{"compound": "SrNbO3", "space_group": "P4/mbm", "method": "DFT-HSE06", "remark": "doubtful: it includes the strain energy of another functional's geometry", "relative energy vs. the I4/mcm polymorph [meV/atom]": -5.19}